monoclinic MgBH5 (space group C2/c)
functional: hybrid DFT (HSE06)
formation energy: -0.16 eV/atom

monoclinic ordered Co3Al2.5Ga1.5 (space group Pm), Pm configuration, 42% heteroatomic pairs
functional: hybrid DFT (HSE06)
density of states within about 0.4 eV of the Fermi level: 0.457 states/eV per atom

orthorhombic Fe7CoB4 (space group Amm2)
functional: DFT (PBEsol)
volume: 8.6 Å³/atom

orthorhombic Sn2Si4C5Ge (space group Pmm2)
functional: PET-OMat-S (machine-learned potential)
volume: 13.7 Å³/atom

Y3RhAgPdGa3 (space group P-6), +1.5% uniaxial strain along [11-20]
functional: v2-sregTM
density of states within about 0.2 eV of the Fermi level: 0.784 states/eV per atom

monoclinic C8H10N2 (space group P2_1/c), at a pressure of 8 GPa
functional: TASK
hole mass (harmonic mean over directions): 1.183 m_e

rhombohedral Ga6PAs5 (space group R3)
functional: GFN1-xTB (tight binding)
elastic constant C44: 23.59 GPa
Poisson's ratio (Hill average): 0.274
Vickers hardness (empirical estimate): 4.589 GPa
longitudinal speed of sound in a polycrystal: 4.506 km/s
transverse speed of sound in a polycrystal: 2.515 km/s
elastic Debye temperature: 290.1 K

tetragonal Pt3RuNb2Si4 (space group P-4m2), at a pressure of 15 GPa
functional: TPSS
density of states within about 0.2 eV of the Fermi level: 0.512 states/eV per atom